We ran r2SCAN+rVV10 on C₂₈H₂₆N₄O₈ (P-1) and found that its average volume per atom is 9 A^3/atom. When Sc₉Al₃O₂ (P-3m1) is calculated with r2SCAN, the d ln M/d ln V is 0.98 and the bulk modulus (K) is 91.5 GPa. When HfZr₂InN (P4/mmm) is calculated with r2SCAN, the real permittivity ε′ at 633 nm is 13 and the absorptive part ε2 of the complex permittivity for 633 nm light is 16. When Sc₂AgGa₂ (C2/m) is calculated with r2SCAN, the Drude plasma frequency is 2.87 eV, the vF,rms is 3.50 ×10⁵ m/s, the bulk resistivity × electron mean free path is 22.7 ×10⁻¹⁶ Ω m², the smallest principal plasma frequency is 2.14 eV, the ωp,max is 3.24 eV and the ρλ product along the best axis is 18.3 ×10⁻¹⁶ Ω m². When CaAu₆Zn₆ (Immm) is calculated with r2SCAN, the reflectivity at 450 nm is 73 %, the reflectivity at 550 nm is 73 %, the reflectivity at 633 nm is 76 % and the reflectivity at 650 nm is 77 %. When ZrRh₆Ge₄ (P-6m2) is calculated with r2SCAN, the reflectivity at 450 nm is 49 %, the reflectivity at 550 nm is 53 %, the reflectivity at 633 nm is 53 % and the reflectivity at 650 nm is 53 %. When Zr4CuAl (I422) is calculated with r2SCAN, the partial DOS of Zr 4d states at EF per eV and Zr atom is 0.78, the partial DOS of Cu 3d states at EF per eV and Cu atom is 0.073 and the partial DOS of Al 3p states at EF per eV and Al atom is 0.38. We ran r2SCAN on the 119Sn Mössbauer spectrum of Rh₈Sn (I4/mmm) and found that its Sn Mössbauer isomer shift with respect to CaSnO₃ or SnO₂ is 1.23 mm/s, its nuclear quadrupole splitting of Sn is -0.16 mm/s, its Sn-site Vzz is 1.94 ×10²¹ V/m² and its EFG asymmetry parameter η at the Sn site is 0.00. We ran r2SCAN on Ce₃Ni₁₃B₂ (P6/mmm) and found that its total magnetic moment per atom is 0.0 μ_B/atom. We ran r2SCAN on LaCuMg₂Se₄ (Cmcm) and found that its me* along b is 0.40 m0, its me*[100] is 0.46 m0 and its electron effective mass along c is 0.48 m0. When YPd₃AuB (P6/mmm) is calculated with r2SCAN, the bare Drude plasma energy is 4.54 eV, the smallest principal Drude plasma energy ħω_p is 3.89 eV, the lowest-energy plasmon is 7.05 eV, the Q_LSP (−ε′/ε″) at 633 nm is 0.62, the solar absorptance of an opaque sample is 39 % and the daylight transmission at 10 nm thickness is 33 %. We ran r2SCAN on ScIrCuSi₂ (I-4m2) and found that its computed Eg (with SOC) is 0.00 eV. We ran HSE06 on BaCaTe2 (I41/amd) and found that its computed minimum direct energy gap is 2.31 eV, its computed Eg (with SOC) is 2.01 eV and its computed min. direct gap (incl. SOC) is 2.01 eV. When V₃Ir₂Ga₃ (P-62m) is calculated with r2SCAN, the Drude plasma frequency is 1.94 eV, the vF,rms is 1.86 ×10⁵ m/s, the bulk resistivity × electron mean free path is 26.3 ×10⁻¹⁶ Ω m², the smallest principal plasma frequency is 1.36 eV, the ωp,max is 2.76 eV and the ρλ product along the best axis is 12.7 ×10⁻¹⁶ Ω m². We ran r2SCAN on Sc₄NSe₃ (Cmmm) and found that its absorptive part of the interband relative permittivity at 0.5 eV is 33, its absorptive part of the interband relative permittivity at 0.75 eV is 28, its absorptive part of the interband relative permittivity at 1 eV is 18, its absorptive part of the interband relative permittivity at 1.25 eV is 11, its absorptive part of the interband relative permittivity at 1.5 eV is 11 and its absorptive part of the interband relative permittivity at 2 eV is 6.3. We ran r2SCAN on Lu₂O₂(SO₄) (C2/c) and found that its hole mass along the b-axis is 1.4 m0 and its hole eff. mass (c direction) is 2.0 m0.